| formula | symmetry | case | method | remark | result |
|---|---|---|---|---|---|
| BiCrO3 | C2/c | at 300 K | r²SCAN+U | - | lattice thermal conductivity (a) 3.7 W/(m K); lattice thermal conductivity (b) 3.8 W/(m K); lattice thermal conductivity (c) 3.1 W/(m K) |
| Na5Sn2 | R-3m, no. 166 | - | DFT-r2SCAN | without LO-TO splitting | highest zone-center phonon frequency 182 cm⁻¹ |
| CdGeAsP | Cc, no. 9 | - | DFT-r2SCAN | - | calculated least direct gap 0.65 eV |
| YbCu2 | Imma | - | DFT-r2SCAN | without LO-TO splitting | highest zone-center phonon frequency 196 cm⁻¹ |